First-principles data

## PtPdNi2Ge4 (Pm), -1% biaxial strain in the (001) plane
SevenNet-l3i5 (machine-learned potential) results
strain energy: 1.228 meV atom⁻¹
avg. in-plane stress (+ = tension): -1.310 GPa